We ran DFT-LDA on the scandium indium tungsten nitride ScInW$_{2}$N$_{6}$ in Pm (-3% (100) biaxial strain) and found that its calculated smallest direct gap is 1.350 eV. We ran HSE06 hybrid DFT on the Mg-Sc-Ir-Ni compound MgScIrNi in F$\bar{4}$3m and found that its elastic constant C44 is 78.28 GPa, its Poisson's ratio (Hill average) is 0.344, its longitudinal speed of sound in a polycrystal is 4.774 km/s, its transverse speed of sound in a polycrystal is 2.328 km/s and its elastic Debye temperature is 314.4 K.